DFT results

TiMoSe4 (space group #8), neutral Mo antisite on the Ti site (Mo_Ti), 36-atom cell, chemical potentials of the pure elements
functional: HSE06+D3(BJ)
remark: doubtful: it includes the strain energy of another functional's geometry
E_form: 1.05 eV

Hf3TaSe8 (space group #164), neutral Ta antisite on the Hf site (Ta_Hf) (site 2 of 2), 36-atom cell, chemical potentials of the pure elements
functional: r2SCAN+D3(BJ)
E_form: 2.22 eV

ReOCl4 (space group #79), neutral O vacancy defect (Vac_O), 30-atom cell, chemical potentials of the pure elements
functional: r2SCAN+rVV10
remark: doubtful
E_form: 2.77 eV

TiMnO4 (space group #13), neutral Ti vacancy defect (Vac_Ti), 24-atom cell, chemical potentials of the pure elements
functional: HSE
remark: not the ground state; doubtful: it includes the strain energy of another functional's geometry
E_form: 15.40 eV

Mg6YTi (space group P4/mmm), neutral Y-on-Mg antisite (site 2 of 2), 32-atom cell, from the pure elements
functional: HSE
remark: doubtful: it includes the strain energy of another functional's geometry
E_form: 0.31 eV

TiMoS2Se2 (space group #156), neutral Mo vacancy defect (Vac_Mo), 24-atom cell, chemical potentials of the pure elements
functional: rVV10
remark: doubtful: the cell, or its vacuum, may be too small for this result
E_form: 4.73 eV

ZrSn2Se6 (space group #164), neutral Sn antisite on the Zr site (Sn_Zr), 36-atom cell, chemical potentials of the pure elements
functional: PET-OMat-S+D3(BJ) (machine-learned potential)
E_form: 3.37 eV

Cu3PS4 (space group P-43m), neutral P-on-Cu antisite, 32-atom cell, from the pure elements
functional: r²SCAN
E_form: 2.07 eV

Hf2ZrTiO8 (space group #111), neutral F interstitial defect (F_i), 24-atom cell, chemical potentials of the pure elements
functional: r2SCAN+D3(BJ)
E_form: 0.54 eV

VPd5Au2 (space group I4/mmm), neutral V vacancy, 32-atom cell, from the pure elements
functional: r²SCAN
remark: doubtful: a missing or small moment may come from starting with too little spin, or none
E_form: 2.00 eV

In3Al3P4As2 (space group P3m1), neutral P vacancy (site 2 of 4), 36-atom cell, from the pure elements
functional: r²SCAN
E_form: 4.01 eV

NaGeP (space group #156), neutral Ge antisite on the P site (Ge_P), 72-atom cell, chemical potentials of the pure elements
functional: HSE
remark: doubtful: it includes the strain energy of another functional's geometry
E_form: 1.31 eV

Cd3HgTe4 (space group #25), neutral Te vacancy defect (Vac_Te) (next to 3 Cd and 1 Hg), 32-atom cell, chemical potentials of the pure elements
functional: r2SCAN+SOC
remark: doubtful: it includes the strain energy of another functional's geometry
E_form: 2.05 eV

Mg3In (space group #194), neutral Mg vacancy defect (Vac_Mg), In-rich case, periodic cell with 24 atoms
functional: r²SCAN
E_form: 0.41 eV

In2PbF4, neutral Pb vacancy defect (Vac_Pb) in a sheet, 28-atom cell, chemical potentials of the pure elements
functional: GGA-PBEsol
remark: doubtful
E_form: 3.00 eV

SrAg2GaSn (space group #44), neutral Ag antisite on the Ga site (Ag_Ga), 25-atom cell, chemical potentials of the pure elements
functional: r2SCAN+SOC
remark: doubtful: it includes the strain energy of another functional's geometry
E_form: 0.57 eV

Li6PO5Cl (space group #216), neutral interstitial Cl (Cl_i), 52-atom cell, chemical potentials of the pure elements
functional: r2SCAN+D3(BJ)
E_form: 6.71 eV

In4Al3Sb7 (space group #8), neutral Al vacancy defect (Vac_Al) (site 1 of 3), 42-atom cell, chemical potentials of the pure elements
functional: r²SCAN
remark: doubtful
E_form: 2.73 eV

Ba3SrMg8 (space group #160), neutral Sr vacancy defect (Vac_Sr), 48-atom cell, chemical potentials of the pure elements
functional: MS-PBEl
remark: doubtful: it includes the strain energy of another functional's geometry
E_form: 1.47 eV

Sc3InAl2N6 (space group #10), neutral Al antisite on the Sc site (Al_Sc) (site 1 of 2), 24-atom cell, chemical potentials of the pure elements
functional: r²SCAN
remark: doubtful
E_form: 1.52 eV

Mo3ReS4Se4 (space group #44), neutral Mo vacancy defect (Vac_Mo) (next to 3 S and 3 Se), 24-atom cell, chemical potentials of the pure elements
functional: MACE-MPA-0 (machine-learned potential)
remark: doubtful: it includes the strain energy of another functional's geometry
E_form: 4.69 eV

Ga8N7P (space group #8), neutral N vacancy defect (Vac_N) (site 5 of 5), 32-atom cell, chemical potentials of the pure elements
functional: GGA-PBEsol
E_form: 3.22 eV

Y3CuSiSe7 (space group #173), neutral Li interstitial defect (Li_i), 24-atom cell, chemical potentials of the pure elements
functional: r²SCAN
E_form: 0.70 eV

Hf2Pt3Pd3 (space group #194), neutral Pt antisite on the Pd site (Pt_Pd), 32-atom cell, chemical potentials of the pure elements
functional: GGA-PBEsol
E_form: -0.23 eV

Zn3Sn2O7 (space group #36), neutral H interstitial defect (H_i), 48-atom cell, chemical potentials of the pure elements
functional: GGA-PBEsol
E_form: 0.15 eV

ZrTi2Sn2S10 (space group #156), neutral Li interstitial defect (Li_i), 45-atom cell, chemical potentials of the pure elements
functional: rVV10
E_form: -1.87 eV

Sc2C3N6 (space group #12), neutral N vacancy defect (Vac_N) (site 1 of 3), 33-atom cell, chemical potentials of the pure elements
functional: GGA-PBEsol
E_form: 2.73 eV

Sc4Pd2NiZn (space group R-3m), neutral Sc-on-Zn antisite, 32-atom cell, from the pure elements
functional: r2SCAN+rVV10
E_form: 1.78 eV

Rb2As3 (space group #69), neutral As vacancy defect (Vac_As) (site 2 of 2), As-rich case, periodic cell with 30 atoms
functional: HSE
remark: doubtful: it includes the strain energy of another functional's geometry
E_form: 1.00 eV

Ga7AlP4As4 (space group #160), neutral Ga antisite on the P site (Ga_P) (site 4 of 4), 48-atom cell, chemical potentials of the pure elements
functional: HSE
remark: doubtful: it includes the strain energy of another functional's geometry
E_form: 2.97 eV

Ta3Nb2 (space group #139), neutral Nb antisite on the Ta site (Nb_Ta) (next to 8 Nb), Nb-rich case, periodic cell with 25 atoms
functional: GAM
remark: doubtful: it includes the strain energy of another functional's geometry
E_form: -0.02 eV

InGa3P2Sb2 (space group #160), neutral Sb vacancy defect (Vac_Sb) (next to 1 Ga and 3 In), 32-atom cell, chemical potentials of the pure elements
functional: MACE-MPA-0 (machine-learned potential)
E_form: 0.20 eV